Os-Al compound OsAl [Pm-3m, No. 221], I_i migration, at rest: I in an Al site, Al expelled, highest 3D-diffusion saddle, I neighbours 3 Os, 6 Al, host Os off lattice sites / r2SCAN meta-GGA / shortest I-Os interatomic distance: 2.33 angstrom / shortest I-Al interatomic distance: 2.38 angstrom / I–vacancy distance (vacancy on the nearest ideal Os site): 1.11 angstrom / site-to-site distance d for the I jump: 1.55 angstrom